Simulation summary

## ordered CdS0.625Se0.375 (P3m1, no. 156), Al dopant on a Cd site (site 7 of 8), Al doping level: 12.5%
r2SCAN results
lattice parameter a: 4.232 Å
length of lattice vector c: 27.16 Å
mean distance between the dopant and its 4 nearest neighbours: 2.502 Å
relative change in mean atomic volume: -1.156 %